DFT results

α-nickel molybdate in C2/m, substitutional Re impurity at the Mo site (Re_Mo) (site 2 of 2), 1 out of 4
functional: r²SCAN+rVV10
net spin moment of the cell: 7 μB
largest spin moment on one atom: 1.652 μB